Calculated properties

Y$_6$PbGe$_3$Si$_4$ in P1
functional: PET-OMAD-S (machine-learned potential)
elastic Debye temperature: 306.6 K

MnNiSn in F-43m
functional: GGA-PBEsol
elastic Debye temperature: 311.7 K

Sr$_8$MgIn$_2$ in Immm
functional: GGA-PBEsol
elastic Debye temperature: 175.2 K

Zn2HgS3 in Cmc21
functional: Stillinger-Weber (force field)
elastic Debye temperature: 229.3 K

AuCu6In2 in C2/m
functional: PET-OMat-S (machine-learned potential)
elastic Debye temperature: 220.7 K

Al$_3$BP$_4$ in Cm
functional: GGA-PBEsol
elastic Debye temperature: 598.1 K

V$_5$PtC$_2$ in Immm
functional: r²SCAN
elastic Debye temperature: 411.2 K

Hf$_2$TiN$_2$ in C2/m
functional: GGA-PBEsol
elastic Debye temperature: 475.7 K

Cs$_2$LaBiSe$_4$ in P2/m
functional: r²SCAN
elastic Debye temperature: 187.7 K

ordered FeSi$_{0.5}$Ge$_{0.5}$ in P4/mmm
functional: GGA-PBEsol
elastic Debye temperature: 480.0 K

AlInN2 in P4/mmm
functional: SevenNet-0 (machine-learned potential)
elastic Debye temperature: 607.2 K

RuNi$_2$Cu in P$\bar{6}$m2
functional: GGA-PBEsol
elastic Debye temperature: 445.9 K

Zn$_3$RuOs$_2$F$_{18}$ in P3
functional: SevenNet-0 (machine-learned potential)
elastic Debye temperature: 222.5 K

MgScZn$_3$ in Cmcm
functional: GGA-PBEsol
elastic Debye temperature: 374.8 K

Mg$_5$Ta$_4$ in I4/mmm
functional: GGA-PBEsol
elastic Debye temperature: 309.2 K

CdHgGeSiP$_4$ in I$\bar{4}$
functional: MACE-MPA-0+D3(BJ) (machine-learned potential)
elastic Debye temperature: 271.6 K